Calculated properties

* CoNbZr (#69): r²SCAN shear modulus 38.0 GPa, Young's modulus 106 GPa, Poisson ratio 0.39, density 8.10 g/cm³, hydrostatic bulk modulus 163 GPa, universal anisotropy index 1.2
* CaCuSn2 (Cmcm): r²SCAN states at the Fermi level per eV per atom of its element (Ca 3d) 0.24, states at the Fermi level per eV per atom of its element (Cu 3d) 0.086, states at the Fermi level per eV per atom of its element (Sn 5s) 0.048, states at the Fermi level per eV per atom of its element (Sn 5p) 0.29